{"compound": "PON", "space_group": "Cc", "system": "electrons", "method": "r2SCAN + SOC", "highest power factor over relaxation time (300 K) [×10¹⁰ W/(m K² s)]": 4.6, "highest power factor over relaxation time (600 K) [×10¹⁰ W/(m K² s)]": 14, "highest power factor over relaxation time (900 K) [×10¹⁰ W/(m K² s)]": 29}